Computed values

With r²SCAN on r²SCAN+rVV10 geometries, we obtain for a surface Ir atom (bonded to O and 9 Ir, and to Hf of the adsorbate; 1.3 Å below the adsorbate-free surface's top heavy atom) beside intact adsorbed Hf(NMe2)4 on (111) surface of iridium with 25% of its fcc hollows occupied by oxygen in a 2×2 superstructure (adsorbate coverage of 0.98 per nm²) a Bader charge of Ir (ground state) of -0.04 e and a Bader charge of Ir (with the core hole, counting its charge) of -0.18 e.